First-principles data

Formula & Symmetry & System & Method & Remark & Result \\
\hline
Hf10PtSb5 & C2, no. 5 & neutral hydrogen interstitial, 32-site supercell, all Δμ = 0 relative to the elemental phases & r2SCAN+SOC & doubtful: it includes the strain energy of another functional's geometry & formation energy E_f -0.7 eV \\
TaWMoP3 & P-6m2 & Zr substituting for Ta (site 1 of 2), 1 in 6 & HSE06 & - & density of electronic states g(E) within roughly 0.4 eV on either side of the Fermi level 0.347 states/eV per atom \\
Nb3Mo3AgAl & R3, no. 146 & neutral silver-site vacancy, 32-site supercell, all Δμ = 0 relative to the elemental phases & LDA & doubtful: it includes the strain energy of another functional's geometry & formation energy E_f 2.5 eV \\
CdSn4Te5 & I4/mmm, no. 139 & neutral cadmium antisite on the tellurium site (next to 4 Cd and 2 Sn), supercell of 50 atoms & HSE03 & - & density of electronic states g(E) within roughly 0.4 eV on either side of the Fermi level 0.171 states/eV per atom \\
MgLaNi2As2 & P-3m1, no. 164 & (10-10) slab, thickness t = 10.7 Å & LDA & - & computed VBM–CBM gap 0.0 eV \\
Hf5Ru4Zn & P4/mmm, no. 123 & (101) slab, thickness t = 12.6 Å & PBEsol & - & surface energy σ 2.9 J/m2 \\
Ti6Al2C & Fm-3m, no. 225 & (111) slab, thickness t = 18.9 Å & PBEsol & - & avg. NN distance r_NN 2.250 Å; film thickness measured between the outermost atomic centers 16.64 Å; separation of the closest pair of atoms 2.039 Å \\
Nb5Mo4 & I4/mmm, no. 139 & (100) slab, thickness t = 14.4 Å & r2SCAN & - & surface energy σ 3.4 J/m2 \\